One impact of a neutral 15 eV Ar atom on bare amorphous Al2O3 (incident along the normal, aimed at a point 0.1 Å from the highest Al atom, on a line that passes 0.10 Å from Al 0.5 Å below the top and 1.69 Å from O at the top, slab at 0 K) was studied in r2SCAN molecular dynamics (remark: not checked against measurements; one trajectory, not a mean; a learned potential made the glass), where its exit angle of the reflected Ar (from the normal) equals 51 degrees and its scattering angle of the reflected Ar (from its incident direction) equals 129 degrees.